DFT results

Calculations on tetragonal CsRbPtH4 in I-4m2, no. 119 (-1% strain applied along the [100] axis) with optB88-vdW yield a volume of 22.0 Å³ per atom. With DFT-PBEsol, we obtain for Hg5ZnS2Te4 in P3m1 (+2% uniaxial strain along [1-100]) an energy relative to the unstrained cell of 1.403 meV/atom and a uniaxial stress, positive in tension of 0.811 GPa.